Computed values

## 2H-WSe2 (P63/mmc), P on Se's site next to a vacancy of W, 2H polytype, at the measured lattice, charge -2, C1 but nearly Cs symmetry
RPBE results
remark: the ground state's spin is unsure; may depend on the cell's size and k-points
P-Se bond distance at the defect site: 2.325 Å